Simulation summary

Mg-for-Ru substitution at the CSL interface of RuAl(110) and TiN(111) (Ti-terminated) (solute on an Ru site, 3.3 Å from the interface, 1.64 nm²/solute, 13:21 matched surface cells, rotated 11.3°, TiN strained by 1.7%/-1.2%) was studied in r2SCAN (remark: not checked against measurements; an idealized interface, with no sites tried inside the TiN), where its impurity segregation energy with respect to a substitutional lattice site in bulk RuAl (negative if bound) equals 0.02 eV.